Simulation summary

TiNbSr2O6 [P4/mmm], uniaxial strain ε = +2% along [001] by PBE -> mean transverse normal strain -0.403 %
NbP [I41md], uniaxial strain ε = -0.8% along [110] by r2SCAN -> mean transverse normal strain 0.182 %
α-cristobalite SiO2 [P43212], +2% uniaxial strain along [110] by PBE -> mean transverse normal strain 0.026 %
Ti2SrB2O7 [R32], uniaxial strain ε = +1.5% along [11-20] by PBEsol -> mean transverse normal strain -0.614 %
Ni4CoSi10 [R-3m], uniaxial strain ε = -1.5% along [0001] by PBE -> mean transverse normal strain 0.393 %
NiAs-type MoN [P63/mmc], uniaxial strain ε = -4.5% along [0001] by PBE -> mean transverse normal strain 1.445 %
PbSi3C4 [P3m1], uniaxial strain ε = +1.5% along [11-20] by PBE -> mean transverse normal strain -0.238 %
ordered GaAs0.5Sb0.5 [R3m], uniaxial strain ε = +1.5% along [0001] by r2SCAN -> mean transverse normal strain -0.271 %
SnZnAsSb [R3m], uniaxial strain ε = +2% along [1-100] by PBEsol -> mean transverse normal strain -0.514 %
ZnCd4Se4Te [R3m], uniaxial strain ε = -1% along [0001] by PBE -> mean transverse normal strain 0.303 %
MnFePt2 [I-4m2], -1.5% uniaxial strain along [001] by PBE -> mean transverse normal strain 0.490 %
ordered Hg0.5Zn0.5S [P63mc], uniaxial strain ε = +0.8% along [11-20] by r2SCAN -> mean transverse normal strain -0.261 %